DFT results

Calculations on Sr3Ag2 in R-3 with r2SCAN+SOC yield a density of electronic states g(E) within roughly 0.4 eV on either side of the Fermi level of 0.720 states/eV per atom. With DFT-r2SCAN, we obtain for a Pt_Ni center (site 2 of 2) in alpha-nickel molybdate (1 in 4) a calculated max. energy gap near EF of 1.332 eV and a calculated highest occupied to lowest unoccupied eigenvalue gap of 1.332 eV. When undoped NiMoO4 (C2/m) is measured, the band gap is 2.2 eV. With DFT-PBEsol, we obtain for Lu4Sc2IrO12 in P1 a compression modulus of 160 GPa. Calculations on TaMo3Ge4Si4 in Pm with PET-OMAD-S (machine-learned potential) yield a formation energy per atom of -0.4 eV per atom. Calculations on Ca2Ag in I4/mcm with DFT-HSE06 (remark: doubtful: it includes the strain energy of another functional's geometry) yield a formation energy per atom of -0.2 eV per atom. With DFT-r2SCAN, we obtain for SrNiIn in Pnma a density of 6.219 g/cm³, an average nearest-neighbor distance of 2.842 Å, a unit-cell edge length a of 7.490 Å, a lattice constant b of 4.481 Å, a unit cell dimension c of 8.310 Å and an avg. distance from Ni to its 9 NNs of 3.005 Å. Calculations on an Y_W center in delta-tungsten mononitride (1 in 18) with DFT-HSE06 (remark: doubtful: the cells may differ in a second way, such as a distortion that only some of them made, so their differences needn't come from the stated change) yield an energy of substitution of -3.6 eV. With MS-B86bl, we obtain for WTi2SiC4 in P3m1 a density of electronic states g(E) within roughly 0.4 eV on either side of the Fermi level of 0.339 states/eV per atom. With DFT-r2SCAN, we obtain for an As_Si center in Cu7Si in Fm-3m (1 in 4) a density of electronic states g(E) within roughly 0.4 eV on either side of the Fermi level of 0.263 states/eV per atom. With r2SCAN+rVV10, we obtain for a TiTaFeCo(110) slab in F-43m (8.4 Å film) (remark: doubtful) a γ_surf of 2.8 J/m2. Calculations on Na2Li2CaBi2 in R-3m with PET-OMAD-S (machine-learned potential) yield an elastic constant C44 of 16.73 GPa and a Hill-averaged Poisson ratio of 0.191. With PET-OMat-S (machine-learned potential), we obtain for a MnP-type nickel monosilicide(001) slab in Pnma (8.3 Å film) a γ_surf of 1.8 J/m2. With PET-OMat-S+D3(BJ) (machine-learned potential), we obtain for K2MgSnTe4 in I-42m a frequency of the lowest Γ-point optical mode (negative values denote imaginary frequencies) of 50.96 cm⁻¹. With rVV10, we obtain for a Br_Te center (site 1 of 3) in In4SSe2Te3 in Cm (1 in 9) a unit-cell edge length a of 7.300 Å, a lattice constant b of 4.143 Å, a unit cell dimension c of 19.75 Å, a mean dopant-site bond length (CN = 6) of 3.241 Å and a ΔV_atom/V_atom of -1.116 %. Calculations on Hg2ZnTe3 in P3m1 with DFT-r2SCAN yield a unit-cell edge length a of 4.536 Å and a unit cell dimension c of 11.15 Å. With DFT-PBEsol, we obtain for a V_Rh[0] center in RhPt2B in Pmmn (32-atom cell) a density of electronic states g(E) within roughly 0.4 eV on either side of the Fermi level of 0.685 states/eV per atom. Calculations on a Se_I center (2-fold site) in PtPbBi6I12 in R-3 (1 in 24) with rVV10 (remark: doubtful) yield an energy of substitution of 0.9 eV. Calculations on a Li_Si center (site 2 of 2) in kyanite (Al2SiO5) (1 in 8) with DFT-HSE06 yield a unit-cell edge length a of 5.579 Å, a lattice constant b of 7.144 Å, a unit cell dimension c of 7.920 Å, a mean dopant-site bond length (CN = 4) of 1.825 Å and a ΔV_atom/V_atom of 1.378 %. Calculations on a V_S[0] center in Zr3SSe5 in P3m1 (36-atom cell, from the pure elements) with SevenNet-l3i5+D3(BJ) (machine-learned potential) yield a defect formation energy of 3.5 eV. With MS-PBEl, we obtain for La6CoRhC8 in P-1 a calculated VBM–CBM gap of 0.0 eV. With DFT-PBEsol, we obtain for Ti2V2CN3 in R-3m an elastic constant C33 of 535.0 GPa, an elastic constant C44 of 225.3 GPa, a Hill-averaged Poisson ratio of 0.242, a longitudinal wave velocity of the polycrystalline aggregate of 9.921 km s⁻¹, a transverse elastic wave velocity in the polycrystal of 5.789 km s⁻¹ and a ΘD (elastic) of 919.3 K. Calculations on the (11-20) surface of CrWN2 in R3m (7.1 Å film) with HISS (remark: not the ground state) yield a calculated VBM–CBM gap of 0.0 eV. With r2SCAN+rVV10, we obtain for a S_i[0] center in W3MoS5Te3 in Pm (24-atom cell) a maximum atomic displacement in the host lattice of 1.307 Å. Calculations on Ta3TiMo5 in Cm with PET-OMat-S (machine-learned potential) yield a compression modulus of 212 GPa. With DFT-HSE06, we obtain for a Pt7ZnSi2(100) slab in I4/mmm (5.9 Å film) a density of electronic states g(E) within roughly 0.2 eV on either side of the Fermi level of 0.309 states/eV per atom. With DFT (LDA), we obtain for WSTe in R3m a cell volume per atom of 21 Å³/atom. Calculations on Zn substituting for Al in Fe2CoAl in Pmmm (1 in 8) with vdW-DF2 (remark: doubtful: it includes the strain energy of another functional's geometry) yield an energy of substitution of 1.1 eV. Calculations on a Sr6MgAg(100) slab in I4/mmm (14.3 Å film) with DFT-r2SCAN yield an average nearest-neighbor distance of 3.597 Å, a z_max − z_min of the slab's atomic positions of 11.81 Å and a minimum atomic pair distance r_min of 3.177 Å. With DFT-HSE06, we obtain for a RhPdZnGa(110) slab in P4mm (12.9 Å film) a vacuum work function of 4.8 eV. With DFT-r2SCAN, we obtain for H substituting for O (site 3 of 3) in Sr2SnO4 in P42/ncm (1 in 16) an energy of substitution of 5.5 eV. Calculations on a neutral In vacancy (site 2 of 5) in In5Al3P7As in R3m (64-atom cell, from the pure elements) with DFT-r2SCAN yield a defect formation energy of 4.5 eV. Calculations on a (001) thin film of Ir2NiGe4 (about 11 Å thick (on the ordered crystal's own axes), with Co for the outermost Ir) with DFT-r2SCAN yield a calculated VBM–CBM gap of 0.0 eV.